Calculated properties

* In3AsTe3 in Cm: r2SCANh calculated direct band gap 0.49 eV, ρ 5.57 g/cm³, E_hull (compound itself excluded from the hull) 12 meV/atom